First-principles data

HSE06 run on sodium bismuth sulfide in Pm, no. 6 finished: energy measured from that of the R3m ordering with an unlike-pair fraction of 40% = 49.27 meV atom⁻¹